First-principles data

compound  symmetry  system  method  result
K4CdAs2  No. 166  -  r2SCAN+rVV10  slope of Eg versus pressure 104 meV/GPa; calculated hydrostatic deformation potential of the gap (dE_g/dlnV) -1.77 eV; calculated derivative of the smallest direct gap with respect to ln V -2.03 eV; bulk modulus 17.0 GPa
RuRh2Zn  P4/mmm  99Ru Mössbauer spectrum  r²SCAN  Ru isomer shift δ (vs. Ru metal) -0.03 mm/s; Mössbauer quadrupole coupling of ruthenium -0.29 mm/s; Ru-site Vzz -3.77 ×10²¹ V/m²; asymmetry parameter η of the Ru EFG tensor 0.00
Zr5Mn4Pt  P4/mmm  -  r²SCAN  calculated bandgap energy 0.0 eV
WCoNi2  No. 119  -  r²SCAN  unscreened Drude plasma energy 4.01 eV; smallest principal Drude plasma energy ħω_p 3.41 eV; first (lowest) plasmon energy 15.69 eV; solar absorptance of an opaque sample 40 %; T_vis of a 10 nm film 11 %; hyperbolic window width 0.00 eV